DFT results

r2SCAN gives an In substitutional on Sn in ZnSnSb₂ (I-42d) (1 in 8) a unit-cell parameter a of 6.294 angstrom, a lattice parameter c of 12.71 angstrom, a mean distance between the dopant and its 4 nearest neighbours of 2.819 angstrom and a volume change per atom of -0.334 %. r2SCAN predicts that a neutral Zn-site vacancy (site 2 of 3) in Y₂AgZn₄Al₃ (P-4m2) (30-atom cell) has a DOS near EF (about ±0.4 eV) of 0.423 states/eV per atom. MS-B86bl predicts that a neutral Zn-on-Hf antisite (next to 8 Zn) in Hf4IrZn3 (Pmmm) (32-atom cell) has a DOS near EF (about ±0.4 eV) of 0.526 states/eV per atom. PBEsol predicts that GaAl₄As₅ (I-4m2) has a computed energy band gap of 1.33 eV. r2SCAN gives the (100) surface of CaPt₃P (I4mm) (4.0 Å film) an E_vac − EF of 3.78 eV. HSE06 predicts that LaYO3 (R-3) has a formation energy per atom of -3.64 eV/atom. LDA gives the (010) surface of In3GaP3Sb (Amm2) (20.9 Å film) an ionization potential (IP) of 4.75 eV. rVV10 gives a Sb substitutional on Sn (site 2 of 2) in Sn₂PtS₃Se₃ (P3m1) (1 in 8) a substitutional energy of 0.74 eV. PBEsol predicts that a neutral Zn-site vacancy (site 4 of 4) in Cd₂Zn₄S₃Se₃ (P3m1) (48-atom cell) has a computed largest energy gap near the Fermi level of 0.834 eV and a computed energy separation between the highest filled and lowest empty states of 0.000 eV. r2SCAN gives the (010) surface of Ti₃W₄ (Fmm2) (11.3 Å film) an E_vac − EF of 4.65 eV. r2SCAN gives a Mo substitutional on Si in Co₃Si (P6₃/mmc) (1 in 6) (remark: doubtful: a missing or small moment may come from starting with too little spin, or none) a unit-cell parameter a of 4.923 angstrom, a lattice parameter c of 3.936 angstrom and a mean distance between the dopant and its 12 nearest neighbours of 2.476 angstrom. r2SCAN+SOC predicts that a neutral Zn-site vacancy (site 6 of 7) in CaPdZn₁₁ (P-1) (26-atom cell) has a DOS near EF (about ±0.4 eV) of 0.317 states/eV per atom. vdW-DF-cx gives a Si substitutional on Nb (next to 5 Au and 9 Nb) in Nb₃Au₂ (I4/mmm) (3.7% Si) a DOS near EF (about ±0.4 eV) of 0.657 states/eV per atom. HSE12s predicts that HfTi₂TaS₂Te₅Se (Pm) has a DOS near EF (about ±0.4 eV) of 0.359 states/eV per atom. PBEsol gives the (111) surface of IrRh₃ (Pm-3m) (10.9 Å film) an E_vac − EF of 5.38 eV. PBEsol predicts that a (11-20) film of SrBiO3 (about 12 Å thick (on the ordered crystal's own axes)) has an electron affinity χ of 4.13 eV.